First-principles data

## ThIr<sub>2</sub>BeSi (I4mm, tetragonal), element: Ir
PBEsol, harmonic results
DFT-PBEsol per-axis ⟨u²⟩^(1/2) of Ir at T = 298 K: 0.059 angstrom